Calculated properties

* wurtzite GaN with Li on 12.5% of the cation sites and Ti on 25% of the cation sites, stress-free, one quasi-random Ga30Ti12Li6N48 cell, lowest unconstrained path found for polarization reversal in 48 formula units: GGA-PBEsol (remark: not checked against measurements) ferroelectric switching energy barrier 58.8 meV per formula unit
* polar orthorhombic (Pca21) HfO2 with Sc on 6.25% of the cation sites and compensating vacancies on 1.56% of the O sites, (111)-oriented film at -3% biaxial strain, single Hf30Sc2O63 special quasirandom structure, lowest unconstrained polarization-switching path found for 32 formula units: r2SCAN+rVV10 (remark: not checked against measurements; the path passes a structure below both polar states) ferroelectric switching energy barrier 24.0 meV per formula unit
* o-ZrO2 (Pca2_1) anion-codoped with N (3.12% of the anion sites) and H (3.12% of the anion sites), free of stress, Zr32O60N2H2 per cell, coherent 180° polarization switching through the tetragonal (t) phase: LDA (remark: not checked against measurements) ferroelectric switching energy barrier 30.5 meV per formula unit, ΔE between final and initial polarization states, E_final − E_initial, with dopants kept on their original sites 0.1 meV per formula unit, spontaneous polarisation along c, taken as half the switched charge 52.9 μC/cm²
* polar o-HfO2 co-doped with cation-site Al (6.25%) and anion-site H (3.12%), cell relaxed to zero stress, single Hf30Al2O62H2 SQS, all units switched together through Pbcm, oxygen penetrating the cation planes: r²SCAN (remark: not checked against measurements) ferroelectric switching energy barrier 184.5 meV per formula unit, ΔE between final and initial polarization states, E_final − E_initial, with dopants kept on their original sites 34.7 meV per formula unit, spontaneous polarisation along c, taken as half the switched charge 76.0 μC/cm²